DFT results

Formula; Space group; Case; Method; Remark; Result
monoclinic Sn2Si4C5Ge; Pm; +2.4% [100] uniaxial strain, lateral dimensions fixed; GGA-PBEsol; -; "density of states within about 0.4 eV of the Fermi energy 0.101 states/eV per atom; E_strained − E_unstrained 5.645 meV atom⁻¹; axial stress under uniaxial loading (tensile positive) 5.745 GPa"
trigonal Ge7C; P3m1; [0001]–[1-100] shear strain: +3%; GGA-PBE; doubtful; density of states within about 0.4 eV of the Fermi energy 0.121 states/eV per atom
ZrTi3Ge4Si4; C2; -; r²SCAN; -; density of states within about 0.4 eV of the Fermi energy 0.341 states/eV per atom
Na3AsTe4; P-421c; -; GGA-PBEsol; -; density of states within about 0.4 eV of the Fermi energy 0.278 states/eV per atom
Zr2SeTe3; P3m1; -; rev-vdW-DF2; -; density of states within about 0.4 eV of the Fermi energy 0.421 states/eV per atom
tetragonal MnNi3Al2; I4/mmm; I4/mmm chemical order, 56% hetero-pairs; GGA-PBEsol; -; "density of states within about 0.4 eV of the Fermi energy 0.602 states/eV per atom; spin polarisation near the Fermi level -17.95 %; largest on-site spin moment 3.325 μ_B; energy relative to the P4/mmm ordering -18.66 meV atom⁻¹"
orthorhombic Na5LiSe6; Amm2; fixed Na5LiS6 cell; GGA-PBEsol; -; density of states within about 0.4 eV of the Fermi energy 0.296 states/eV per atom
monoclinic ordered W0.125Mo0.875N; Cm; (010) biaxial strain, ε = -3%; r²SCAN; -; "density of states within about 0.4 eV of the Fermi energy 0.350 states/eV per atom; E_strained − E_unstrained 37.82 meV atom⁻¹; average in-plane normal stress (+ tensile, − compressive) -19.88 GPa"